{"compound": "a single Cu adatom on one layer of pseudomorphic Zn on Cu(100)", "method": "transition-state theory on r²SCAN+rVV10", "remark": "not checked against measurements; the added element's arrangement is assumed; only a scale, as the barrier is under 3 kT", "hopping rate per path in the easiest direction at 250 °C [s⁻¹]": 1.9e+11, "hopping rate per path in the easiest direction at 400 °C [s⁻¹]": 3.7e+11}
{"compound": "ferroelectric LiNbO3", "space_group": "R3c", "system": "interstitial Si", "method": "r2SCAN", "distance between Si and its nearest neighbor O in the +2 charge state [Å]": 1.64}
{"compound": "Cp overlayer on the mixed Al/Co-terminated (110) face of CoAl", "system": "0.91 nm² cell", "method": "optB88-vdW//rev-vdW-DF2", "remark": "not checked against measurements", "E_form per adsorbate (mean, 1.1 nm⁻², reference states CH4(g), H2(g)) [eV]": 4.77, "E_form per adsorbate (mean, 2.2 nm⁻², reference states CH4(g), H2(g)) [eV]": 4.73, "E_form per adsorbate (mean, 3.3 nm⁻², reference states CH4(g), H2(g)) [eV]": 5.03, "E_form per adsorbate (mean, 4.4 nm⁻², reference states CH4(g), H2(g)) [eV]": 5.13}
{"compound": "amorphous Si2N2O", "system": "reaction Si-O + NH3 → Si-NH2 + H-O of one molecule with one Si-O bond, at one 1.61 Å bond picked as typical, with the attacked Si bonded to 3 O and 1 N, and the leaving O to 2 Si at an angle of 122° to the bond", "method": "PBE0-D3(BJ) on r²SCAN+rVV10 geometries", "remark": "a learned potential made the glass; the attacked bond doesn't fully break", "calculated band gap Eg at Γ for the transition structure [eV]": 5.99, "calculated cell bandgap at the Γ point after the reaction [eV]": 5.98}
{"compound": "shorted MIM capacitor with a wurtzite AlN(0001) layer and SrNbO3(001) electrodes (NbO2 termination)", "system": "8 cation planes thick, cubic perovskite SrNbO3 strained to fit the film, abrupt single-domain model", "method": "spin-polarized r²SCAN+rVV10 on geometries relaxed without spin", "remark": "the same calculation in r2SCAN+rVV10 missed its lab check; the electrode is strained by up to 5.7%; an electrode reconstructed; includes any change in the interface's bonding", "change in electron Schottky barrier height on polarization reversal (P away from minus toward the electrode) [eV]": 0.37}
{"compound": "amorphous In2O3", "system": "O atom (bonded to 4 In; 3.25 Å from the defect) at an O vacancy (charge 0; the missing O was bonded to 3 In; nearest metals In at 1.8 Å, In at 1.8 Å, In at 2.5 Å, In at 3.4 Å and In at 3.7 Å)", "method": "r2SCAN", "remark": "such values missed their lab check; a learned potential made the glass", "¹⁷O quadrupole coupling C_Q (eQV_zz/h) [MHz]": -2.37, "η (EFG)": 0.51}
{"compound": "orthorhombic Pbcn HfO2", "system": "clamped to the polar phase's (011) plane at +1% biaxial strain, in its own lowest orientation", "method": "PBEsol", "remark": "not checked against measurements", "ΔE relative to the polar Pca2_1 film [meV per formula unit]": 121.8}
{"compound": "C", "space_group": "Fd-3m", "system": "Bi on C's site, charge +1", "method": "HSE06 (partly with r²SCAN force constants) + T-matrix", "remark": "not checked against measurements; from a small supercell, whose images affect the defect strongly", "resonance frequency for phonon scattering [THz]": 5.0}